Calculated properties

| compound | symmetry | case | theory | remark | result |
|---|---|---|---|---|---|
| a free-standing (01-12) film of 8 cation layers cut from α (corundum, R-3c) Al2O3 | - | indexed on a 4.8 × 4.8 × 13.0 Å cell, with 1 HCl taken up on each face per 24 Å² cell | r2SCAN+rVV10 | not checked against measurements | cation-plane spacing d(1–2), numbered from the outermost plane, mean of top and bottom 1.423 angstrom; cation-plane spacing d(2–3), numbered from the outermost plane, mean of top and bottom 2.075 angstrom; cation-plane spacing d(3–4), numbered from the outermost plane, mean of top and bottom 1.410 angstrom; cation-plane spacing d(4–5), numbered from the outermost plane, mean of top and bottom 2.058 angstrom |
| Ti at the (20-21)[1-210] symmetric tilt grain boundary in hcp Ru | - | 1.39 solute atoms per nm² | r²SCAN | this method missed its lab check | most negative segregation energy among the sites, from the most stable site in bulk Ru (negative = attractive) -0.49 eV |
| aqueous-phase acid hydrolysis by H3O⁺ of the Si–O linkage in hafnium silicate modeled as the cluster Si(OH)3-OHf(OH)3 | - | plus 3 explicit H2O, etchant conc. 1 M, proceeding associatively | PBE0-D3(BJ)/SMD//B3LYP-D4 | this method missed its lab check; the change with temperature is unreliable; the metal has fewer neighbors than in many solids, so may react far more easily than its film; the metal may hold too few waters; forms with a further bridge, which can be much lower, were left out | log₁₀(k_TST/s⁻¹) per bond (80 °C, [etchant] = 1 M) 1.4; log₁₀(k_TST/s⁻¹) per bond (160 °C, [etchant] = 1 M) 3.4 |
| isolated neutral Ar–Ta atom pair | - | unrestricted formalism, lowest electronic state obtained | scalar-relativistic PBE0 | unlike r2SCAN's | difference between the numbers of majority- and minority-spin electrons at 2.2 Å 3 |
| NO* → N* + O* on Al-terminated Al3Ta(110) | - | - | RPBE//rev-vdW-DF2 | - | reaction barrier measured from the adsorbed reactant 0.31 eV |
| amorphous In-Ga-Zn oxide (In:Ga:Zn = 1:3:6) | - | O atom (neighbours Ga at 1.79 Å (which has 4 O), Zn at 1.97 Å (4 O), Zn at 1.97 Å (5 O); 2.46 Å from the defect) at interstitial H (charge 0; as H on metal; nearest metals Ga at 1.8 Å, Ga at 2.5 Å, Zn at 2.7 Å, Zn at 3.1 Å and Zn at 3.3 Å) | HSE06 on r2SCAN geometries | a learned potential made the glass; this form is never the stable one in HSE06 | ¹⁷O isotropic hyperfine coupling constant -8.2 MHz; ¹⁷O hyperfine tensor eigenvalue closest to zero 2.5 MHz; intermediate-magnitude ¹⁷O A-tensor principal component 2.9 MHz; largest-magnitude principal value of the ¹⁷O hyperfine tensor -29.9 MHz |
| ordered In0.125Al0.875N | No. 8 | Zr at the In position, ordered alloy | r²SCAN | - | unpaired-electron count n_unp at a net charge of +1 0.0; unpaired-electron count n_unp at a net charge of 0 1 |
| Si dangling bond back-bonded to two Si atoms and one O atom near the interface of the HfO2/nitrided SiO2/Si(001) stack | - | 0.4 Å into the Si from interface 4, the lower (001) face of Si against SiO2, total charge 0, reaction: Si• + H2 → Si-H + H | RPBE | one path at one site in one model; the released atom ends up bonded, not free; more than one step, with one saddle converged; the same calculation in HSE06 missed its lab check | E_TS − E_IS 1.15 eV |
| isolated neutral O–Kr atom pair | - | lowest electronic state obtained, classical binary collision, repulsive part of the potential only, energy in the centre-of-mass frame | scalar-relativistic CCSD(T) | not checked against measurements | diffusion cross section at 100 eV 2.59 Å²; diffusion cross section at 300 eV 1.57 Å²; diffusion cross section at 1000 eV 0.742 Å²; diffusion cross section at 3000 eV 0.329 Å² |
| OCHNCHCO/Cu(111) | - | - | RPBE//rev-vdW-DF2 | the same calculation in rev-vdW-DF2 missed its lab check | formation energy referenced to gas-phase H2O, CH4, NH3 and H2 7.51 eV |
| amorphous InGaZnO4 of low density (5.53 g/cm³) | - | H atom (of a hydroxyl; nearest O at 0.981 and 1.88 Å; its O has In at 2.08 Å (which has 4 O), In at 2.15 Å (5 O)) at an O vacancy holding two H (charge +2; as one H on metal and a hydroxyl; the missing O was bonded to 4 In; nearest metals In at 2.3 Å, In at 2.3 Å, In at 2.3 Å, In at 2.6 Å and Ga at 3.6 Å) | r²SCAN | such values missed their lab check, which had only other elements; a learned potential made the glass | ²H quadrupole coupling constant C_Q 0.247 MHz; electric field gradient asymmetry parameter 0.06 |
| polar orthorhombic (Pca21) Hf0.5Zr0.5O2 with Sc on 6.25% of the cation sites and compensating vacancies on 1.56% of the O sites | - | (001) film at -2% biaxial strain, one quasi-random Hf15Zr15Sc2O63 cell, uniform polarization reversal through the tetragonal structure | HSE06 on r2SCAN+rVV10 geometries | - | computed VBM–CBM gap (at the transition state) 5.5 eV |
| amorphous mixed oxide of indium, gallium and zinc in the atomic proportions 2:1:1 | - | O atom (bonded to 2 In and 1 Ga; 3.19 Å from the defect) at interstitial H (charge -1; as H on metal; nearest metals In at 1.9 Å, In at 2.0 Å, Ga at 3.2 Å, Ga at 3.3 Å and In at 3.3 Å) | LAK on r2SCAN geometries | such values missed their lab check; a learned potential made the glass; usually not the lowest form at this charge | ¹⁷O QCC (C_Q) 5.62 MHz |
| TiN(001)/a-HfO2/TiN(001) MIM structure with 5.2 added oxygen atoms per nm² | - | Hf atom (bonded to 7 O at 2.03 to 2.82 Å; 3.0 Å from the defect's centre; 2.8 Å into the amorphous HfO2 from the electrode's outer plane) at F on N's site (in the electrode's outer plane) in a stack | LAK ΔSCF on r2SCAN geometries | atoms' shifts narrowly missed their lab check; one small model of the interface; the stack has a lower, rebuilt form; includes a wider rearrangement of the stack; atoms move off their sites; a final state screened by an electron from the metal, up to 1 eV under the poorly screened one; the oxide's binding energies are probably too high | offset of the solid's Fermi-referenced Hf 4f binding energy from the vacuum-referenced Hf 4f ionization energy of gaseous HfF4 -8.34 eV |
| Cl occupying Si sites at the (211) twin boundary of C11b MoSi2 | - | solute coverage of one atom per 0.85 nm² | r²SCAN | not checked against measurements | impurity segregation energy at the most favourable site with respect to a substitutional lattice site in bulk MoSi2 (negative = exothermic) -1.77 eV |
| reaction Cu(CF3C(O)CC(CF3)O)(vtms)* → Cu(vtms)* + CF3C(O)CC(CF3)O* on Al-terminated θ-CuAl2(001) | - | vtms: vinyltrimethylsilane, SiC5H12 | optB88-vdW//rev-vdW-DF2 | the same calculation in rev-vdW-DF2 missed its lab check | reaction barrier measured from the adsorbed reactant 0.97 eV |
| an isolated pair of neutral Nb and La atoms | - | lowest electronic state found, head-on collision, by centre-of-mass energy | scalar-relativistic Hartree-Fock | not checked against measurements | r_min at 3 eV 2.051 angstrom; r_min at 10 eV 1.781 angstrom; r_min at 30 eV 1.532 angstrom; r_min at 100 eV 1.247 angstrom; r_min at 300 eV 0.978 angstrom; r_min at 1000 eV 0.712 angstrom |
| Ba2Mg3Si4 | C2/m | r2SCAN structure, axes b < a < c | HSE06 + Boltzmann transport with a constant mean free path | the same calculation in r2SCAN missed its lab check; a component's sign depends on the scattering that is assumed | ordinary Hall effect (OHE) coefficient averaged over orientations at 295 K (weak field, negative for electrons) 9.87 ×10⁻¹⁰ m³/C |
| bare GaN(10-10) | - | Cl atom (bonded to Ga of the surface) of the adsorbed product of the step MoO2Cl2 → MoO2Cl* + Cl*, coverage 1.01 per nm² | r2SCAN+rVV10 | the product may have lower forms | adsorbate–surface Cl–Ga bond length 2.15 angstrom; vertical offset Δz from the highest non-H atom of the pre-adsorption surface 2.1 angstrom |
| gaseous GeH3(iBu) | - | name: isobutylgermane | B2GP-PLYP-D3(BJ)//ωB97X-D3(BJ) | not checked against measurements | ionisation energy (vertical) 10.26 eV; ionization energy (adiabatic) 9.24 eV |
| amorphous In-Ga-Zn oxide (In:Ga:Zn = 2:1:2) | - | In atom (bonded to 4 O and 1 H; to 5 O without the defect; 1.89 Å from the defect) at an O vacancy holding one H (charge -1; as H on metal; the missing O was bonded to 3 In and 1 Ga; nearest metals Ga at 1.6 Å, In at 2.2 Å, In at 2.4 Å, In at 2.5 Å and Ga at 3.4 Å) | r²SCAN | not checked against measurements; a learned potential made the glass; the structure isn't a minimum in HSE06; it may ionize in a larger cell; metals trap two of the electrons, and in HSE06 such forms are almost never as stable as charge +1; without the cell's charged background, about 0.2 eV higher per unit of positive charge; with the core hole its sign may differ | initial-state In 1s core-level binding energy shift relative to the In average in the defect-free film 0.17 eV; initial-state contribution to the In 1s binding energy shift, referenced to the same atom with no defect present -0.10 eV |
| wurtzite zinc(II) oxide | No. 186 | N in an interstitial position, total magnetic moment 2 μB for q = +1 and 1 μB for q = 0 | HISS + one-dimensional multiphonon theory with HSE06 coupling | other routes probably dominate; such values missed their lab check badly, and real capture can be far faster | electron capture cross section by direct multiphonon emission at 300 K for the defect in charge state +1 3.8e-17 cm² |
| Rb4Au7Sn2 | No. 166 | r2SCAN-optimized geometry | HSE06 + Boltzmann transport with a constant mean free path | the same calculation in r2SCAN missed its lab check | 295 K Hall concentration (unsigned, from the mean Hall coefficient) 0.387 ×10²² cm⁻³; carrier Hall mobility normalised to a mean free path of 1 nm at 295 K 3.35 cm²/Vs |
| hydrolysis of the B–F bond in [BF3–F]⁻ by H2O in aqueous solution | - | 3 additional explicit water molecules, pure water, direct pathway without an adduct | r2SCAN-D4/SMD//B3LYP-D4 | this method missed its lab check | effective activation Gibbs energy at 25 °C (maximum rise above the lowest preceding minimum, reactants included) 127.5 kJ/mol; base-10 logarithm of the per-bond Eyring rate (s⁻¹) in neat water at 25 °C -9.5 |